compound	space group	system	theory	remark	theoretical band gap [eV]	expt.
ordered AlP₀.₅As₀.₅	No. 156	uniaxially strained by -1.5% along [0001]	DD-r2SCANH	-	2.6	-
scandium germanide (Sc₂Ge)	No. 164	-	HSE06+D3(BJ)	-	0.0	-
AlAsO₄	No. 82	-	HSE	-	6.5	-
ordered Sn₀.₂₅Si₀.₇₅	No. 63	lattice fixed to that of GeSi₃	HSE	-	0.6	-
SrAl₂PtPb intermetallic	No. 42	-	HSE	-	0.0	-
SrZrO3	Pnma	-	rSCAN	-	4.3	-
ZnIn2GeN4	Pm	-	optB86b-vdW	-	0.0	-
GeGaSbSe	P3m1	-	TPSSh	-	0.7	-
ordered W₀.₇₅Mo₀.₂₅	No. 65	-	DFT-LDA	-	0.0	-
ordered SrS₀.₅Se₀.₅	No. 123	-0.75% (110) biaxial strain	HSE	-	3.2	-
rubidium sodium cadmium phosphide (RbNaCd₂P₂)	No. 99	lattice fixed to that of RbNaMg₂P₂	r2SCAN+D4	-	0.7	-
CsNaGe₂H₆	No. 6	-	r²SCAN	-	2.7	-
BaPbSe2	R-3m	-	RS-DDH	-	2.3	-
HfSSe	No. 156	-	r²SCAN	-	0.3	-
BeO	P42/mnm	at 5 GPa	HSEsol	-	9.2	BeO (P63mc) at ambient pressure: band gap = 10.4 eV
rubidium magnesium gold sulfide (RbMgAuS₂)	No. 67	-	vdW-DF-C09	-	2.1	-
sodium lithium silver carbide (Na₂LiAg₃C₆)	No. 155	-	r2SCAN+D3(BJ)-ATM+SOC	-	2.2	-
magnesium cadmium mercury telluride (MgCd₃HgTe₅)	No. 160	-	HSE	-	1.1	-
Y₂InCu₃ intermetallic	No. 99	-	HSE	-	0.0	-
titanium oxide (Ti₆O)	No. 65	-	HSE12	-	0.0	-
ScIn2AlN4	C2/m	-	DD-r2SCANH	-	2.8	-
CuAlTe2	R3m	+4.5% uniaxial strain along [1-100]	GGA-PBEsol	-	0.0	unstrained CuAlTe2 (I-42d): band gap = 2.06 eV
magnesium lead sulfide (Mg₃Pb₄S₇)	No. 166	uniaxially strained by +0.75% along [0001]	r2SCAN+SOC	-	0.0	-
samarium nickel phosphide (SmNi₂P₂)	No. 69	ε_biax = +3% in the (001) plane, all other strains zero	PBEsol+DMFT	4f levels left out	0.0	-